Ge(111):H with a single H on every topmost Ge atom, surface Ge atom (bonded to H and 3 Ge; level with the surface's top heavy atom; one of 9 alike) by HSE06 ΔSCF on r2SCAN+rVV10 geometries (remark: a 3p hole stands in for the 3d one) => core-level Ge 3d5/2 binding energy (from the vacuum level, calibrated to one measured line) 33.97 eV, core-level Ge 3d5/2 binding-energy shift (relative to the substrate's own line) 0.16 eV